r2SCAN-D4//ωB97X-D3(BJ) gives the gas-phase dissociative electron attachment e⁻ + TeMe → Te⁻ + CH3 (remark: not checked against measurements) a 0 K thermochemical limit for the reaction of 0.21 eV.

r2SCAN-D4//ωB97X-D3(BJ) gives the dissociation of an isolated SiCl$_2$BrI molecule into SiClBrI and Cl⁻ upon capture of a free electron (remark: not checked against measurements) a 0 K thermochemical limit for the reaction of 0.77 eV.